{"formula": "C20H24N2", "sg": "P-1, No. 2", "xc": "r2SCAN+rVV10", "splitting of the top two valence bands [eV]": 0.00}
{"formula": "TlCuGa2Br8", "sg": "P-3", "xc": "r2SCAN+rVV10", "splitting of the top two valence bands [eV]": 0.00}
{"formula": "MgZnIn2F6", "sg": "Fm-3m, No. 225", "xc": "r²SCAN", "splitting of the top two valence bands [eV]": 0.13}
{"formula": "Rb2CuGeCl5", "sg": "Cmc21, No. 36", "xc": "r2SCAN+rVV10", "splitting of the top two valence bands [eV]": 0.00}
{"formula": "Na8GeO6", "sg": "P63cm", "xc": "r²SCAN", "splitting of the top two valence bands [eV]": 0.00}
{"formula": "Rb4US5", "sg": "I4, No. 79", "xc": "r2SCAN+rVV10", "splitting of the top two valence bands [eV]": 0.45}
{"formula": "C12H18N2S4", "sg": "P21/c", "xc": "r2SCAN+rVV10", "splitting of the top two valence bands [eV]": 0.00}
{"formula": "MgGe2O5", "sg": "P-1, No. 2", "xc": "r²SCAN", "splitting of the top two valence bands [eV]": 0.16}